Task: estimate the r²SCAN result for Li2ZnSnS4 [Pc, #7].
Answer: avg. on-site spring constant k of Li 47 N/m, avg. on-site spring constant k of Zn 107 N/m, avg. on-site spring constant k of Sn 242 N/m and avg. on-site spring constant k of S 130 N/m

Task: estimate the r²SCAN result for Ti2Ru3As2 [R3m].
Answer: avg. on-site spring constant k of Ti 179 N/m, avg. on-site spring constant k of Ru 225 N/m and avg. on-site spring constant k of As 163 N/m

Q: What does r²SCAN give for Na5Nd4Si4O16F [I-4, #82]?
A: The avg. on-site spring constant k of Na is 35 N/m, the avg. on-site spring constant k of Nd is 255 N/m, the avg. on-site spring constant k of Si is 747 N/m, the avg. on-site spring constant k of O is 266 N/m and the avg. on-site spring constant k of F is 73 N/m.

Task: estimate the r²SCAN result for Ag2ZrTeO6 [R-3, #148].
Answer: avg. on-site spring constant k of Ag 64 N/m, avg. on-site spring constant k of Zr 283 N/m, avg. on-site spring constant k of Te 673 N/m and avg. on-site spring constant k of O 200 N/m

Task: estimate the r²SCAN result for MgCdPu2O8 [Cmmm, #65].
Answer: avg. on-site spring constant k of Mg 109 N/m, avg. on-site spring constant k of Cd 153 N/m, avg. on-site spring constant k of Pu 633 N/m and avg. on-site spring constant k of O 162 N/m

Task: estimate the r²SCAN result for MnInCr4S8 [F-43m].
Answer: avg. on-site spring constant k of Mn 105 N/m, avg. on-site spring constant k of In 148 N/m, avg. on-site spring constant k of Cr 171 N/m and avg. on-site spring constant k of S 137 N/m

Task: estimate the r²SCAN+rVV10 result for Ge(BF4)2 [C2, #5].
Answer: avg. on-site spring constant k of Ge 126 N/m, avg. on-site spring constant k of B 578 N/m and avg. on-site spring constant k of F 223 N/m

Task: estimate the r²SCAN+rVV10 result for AgCrTe2 [R3m].
Answer: avg. on-site spring constant k of Ag 48 N/m, avg. on-site spring constant k of Cr 128 N/m and avg. on-site spring constant k of Te 112 N/m

Task: estimate the r²SCAN result for Lu3Ga5O12 [Ia-3d].
Answer: avg. on-site spring constant k of Lu 208 N/m, avg. on-site spring constant k of Ga 345 N/m and avg. on-site spring constant k of O 230 N/m

Task: estimate the r²SCAN result for DyBi2O4Cl [P4/mmm, #123].
Answer: avg. on-site spring constant k of Dy 194 N/m, avg. on-site spring constant k of Bi 223 N/m, avg. on-site spring constant k of O 162 N/m and avg. on-site spring constant k of Cl 31 N/m

Q: What does r²SCAN give for Na2Ca3Si3O10 [C2/c, #15]?
A: The avg. on-site spring constant k of Na is 60 N/m, the avg. on-site spring constant k of Ca is 144 N/m, the avg. on-site spring constant k of Si is 739 N/m and the avg. on-site spring constant k of O is 288 N/m.

Task: estimate the r²SCAN result for Ba2GeN2 [Cmce, #64].
Answer: avg. on-site spring constant k of Ba 76 N/m, avg. on-site spring constant k of Ge 214 N/m and avg. on-site spring constant k of N 125 N/m

Q: What does r²SCAN give for CaRh2O4 [Fd-3m]?
A: The avg. on-site spring constant k of Ca is 151 N/m, the avg. on-site spring constant k of Rh is 473 N/m and the avg. on-site spring constant k of O is 223 N/m.

Q: What does r²SCAN+rVV10 give for CdTe [P6422, #181]?
A: The avg. on-site spring constant k of Cd is 68 N/m and the avg. on-site spring constant k of Te is 97 N/m.

Task: estimate the r²SCAN result for Ba2NH [R-3m, #166].
Answer: avg. on-site spring constant k of Ba 70 N/m, avg. on-site spring constant k of N 55 N/m and avg. on-site spring constant k of H 19 N/m

Task: estimate the r²SCAN result for LiNbO3-type PbZnO3.
Answer: avg. on-site spring constant k of Pb 303 N/m, avg. on-site spring constant k of Zn 130 N/m and avg. on-site spring constant k of O 161 N/m

Task: estimate the r²SCAN result for AuRhF6 [R-3].
Answer: avg. on-site spring constant k of Au 261 N/m, avg. on-site spring constant k of Rh 606 N/m and avg. on-site spring constant k of F 126 N/m

Q: What does r²SCAN give for SrGeIrO6 [P-31c, #163]?
A: The avg. on-site spring constant k of Sr is 96 N/m, the avg. on-site spring constant k of Ge is 369 N/m, the avg. on-site spring constant k of Ir is 772 N/m and the avg. on-site spring constant k of O is 235 N/m.

Task: estimate the r²SCAN result for In3PO4 [P63, #173].
Answer: avg. on-site spring constant k of In 50 N/m, avg. on-site spring constant k of P 924 N/m and avg. on-site spring constant k of O 281 N/m

Q: What does r²SCAN give for CoNi7 [P-6m2, #187]?
A: The avg. on-site spring constant k of Co is 149 N/m and the avg. on-site spring constant k of Ni is 143 N/m.

Q: What does r²SCAN give for Cu3AuS2 [P1, #1]?
A: The avg. on-site spring constant k of Cu is 83 N/m, the avg. on-site spring constant k of Au is 110 N/m and the avg. on-site spring constant k of S is 174 N/m.

Task: estimate the r²SCAN result for Sr3AlHO4 [I4/mcm, #140].
Answer: avg. on-site spring constant k of Sr 122 N/m, avg. on-site spring constant k of Al 454 N/m, avg. on-site spring constant k of O 177 N/m and avg. on-site spring constant k of H 49 N/m

Task: estimate the r²SCAN+U result for ilmenite-type NiMnO3 [R-3].
Answer: avg. on-site spring constant k of Ni 206 N/m, avg. on-site spring constant k of Mn 469 N/m and avg. on-site spring constant k of O 248 N/m

Task: estimate the r²SCAN+rVV10 result for Mg2ZnTe3 [Cc, #9].
Answer: avg. on-site spring constant k of Mg 82 N/m, avg. on-site spring constant k of Zn 81 N/m and avg. on-site spring constant k of Te 103 N/m